compound & space group & functional & total magnetic moment per atom [μB per atom] \\
\hline
NaCuO & P4/mmm & r2SCAN+rVV10 & 0.00 \\